Simulation summary

Compound, Symmetry, Method, Remark, Result
Cu15 Fe1 La16 Sb32, "I-42m, No. 121", r²SCAN+rVV10, -, volume per atom 24.8 Å³/atom
PbMn2F6, P-31m, r²SCAN+U, the magnetic order is undecided, max. atomic moment 4.27 μ_B; magnetization 0.00 T; magnetic energy difference ΔE = E_other − EFM (lowest-energy other order) 0.0 meV per magnetic atom